H2 adsorbed on a full inhibitor layer of pivalic acid (bound by tBuCOOH + OH* → C5H9O2* + H2O; 2.8 per nm²) on a-SiO2 with an OH site density of 4.1 sites/nm² (simulation cell cross-section 1.45 nm²) was studied in r2SCAN+rVV10 (remark: one patch of a glass that a learned potential made; the slab has a lower form), where its shortest H–O distance between the molecule and the surface (H in the molecule, O in the surface) equals 2.75 Å and its net Bader charge of the adsorbed molecule equals 0.00 e.